DFT results

β-Y2NCl3 by r²SCAN+D3(BJ)-ATM → formation energy per atom -2.5 eV atom⁻¹
SrCaFe4Ge4 in Cmmm by DFT-PBEsol → formation energy per atom -0.3 eV atom⁻¹
Hg3Zn3S5Se in P3m1 by DFT (LDA) (remark: doubtful: it includes the strain energy of another functional's geometry) → formation energy per atom -0.5 eV atom⁻¹
TaNbTiN3 in Amm2 by vdW-DF-cx (remark: doubtful: it includes the strain energy of another functional's geometry) → formation energy per atom -1.7 eV atom⁻¹
monoclinic SiO2 in C2/m by DFT-PBEsol → formation energy per atom -2.7 eV atom⁻¹ [experimental value: SiO2 (phase not stated): formation enthalpy -910.9 kJ/mol (298.15 K, solid)]
Ba2Mn2Ni2SbAs3 in C2 by DFT-PBEsol → formation energy per atom -0.6 eV atom⁻¹
rhombohedral AlHf2C in R3m by optB88-vdW (remark: doubtful: it includes the strain energy of another functional's geometry) → formation energy per atom -0.8 eV atom⁻¹
trigonal VWS3Te in P3m1 by DFT-r2SCAN (remark: doubtful: it includes the strain energy of another functional's geometry) → formation energy per atom -0.7 eV atom⁻¹
monoclinic SnLi2K2Se4 in C2/m by DFT-PBEsol → formation energy per atom -1.0 eV atom⁻¹
NaGaS2 in P-3m1 by DFT-PBEsol → formation energy per atom -0.9 eV atom⁻¹
hexagonal NiHfP in P63/mmc by DFT-r2SCAN → formation energy per atom -1.2 eV atom⁻¹
trigonal Zn3MgSe2Te2 in P3m1 by DFT-HSE06 → formation energy per atom -0.8 eV atom⁻¹
monoclinic Ag8CaSr3 in Cm by DFT-HSE06 → formation energy per atom -0.3 eV atom⁻¹
cubic Ni4RhNb in F-43m by DFT (LDA) → formation energy per atom -0.3 eV atom⁻¹
orthorhombic V3ScN4 in Cmmm by PET-OMat-S (machine-learned potential) → formation energy per atom -1.2 eV atom⁻¹
monoclinic GaAl2Cu6Mg3 in C2/m by optPBE-vdW → formation energy per atom -0.1 eV atom⁻¹
MgNiCu in Imma by DFT-HSE06 (remark: doubtful: it includes the strain energy of another functional's geometry) → formation energy per atom -0.1 eV atom⁻¹
trigonal Ge3S2Se4 in P3m1 by rVV10 → formation energy per atom -0.1 eV atom⁻¹
Pb3Sn2SeTe4 in I4mm by DFT-r2SCAN → formation energy per atom -0.4 eV atom⁻¹
orthorhombic TiTe in Pnma by DFT-PBEsol → formation energy per atom -0.7 eV atom⁻¹
trigonal ZnCdBe2Te4 in P3m1 by DFT-PBEsol → formation energy per atom -0.3 eV atom⁻¹
hexagonal NiNbSi in P-62m by DFT-HSE06 (remark: doubtful: it includes the strain energy of another functional's geometry) → formation energy per atom -0.7 eV atom⁻¹
tetragonal AgSbSn in I4mm by DFT-r2SCAN → formation energy per atom 0.2 eV atom⁻¹
triclinic AlInCu2SeS3 in P1 by DFT (LDA) (remark: doubtful: it includes the strain energy of another functional's geometry) → formation energy per atom -0.7 eV atom⁻¹